Computed values

Crystal  System  Functional  Remark  Result
alpha-Al2O3  gadolinium-on-aluminum substitution (GdAl), charge state q = 0  DFT (PBEsol)  -  Gd-O bond length (3 nearest O atoms) 2.07 angstrom; Gd–O bond-stretching stiffness for each of the 3 O atoms closest to Gd 15.9 eV/Å²; Gd–O distance (4th to 6th nearest O atoms) 2.34 angstrom; k_stretch(Gd–O) for the 4th–6th nearest O 3.0 eV/Å²
amorphous InGaZnO_x (In/Ga/Zn molar ratio 1/3/2)  O atom (bonded to 1 In and 2 Ga; 3.94 Å from the defect) at an O vacancy (charge 0; the missing O was bonded to 2 In, 1 Ga and 1 Zn; nearest metals In at 1.8 Å, In at 1.9 Å, Ga at 2.2 Å, Zn at 2.5 Å and Ga at 3.6 Å)  DFT (r2SCAN)  such values missed their lab check; a learned potential made the glass  ¹⁷O quadrupolar coupling constant C_Q 5.43 MHz; asymmetry parameter η of the electric field gradient tensor 0.36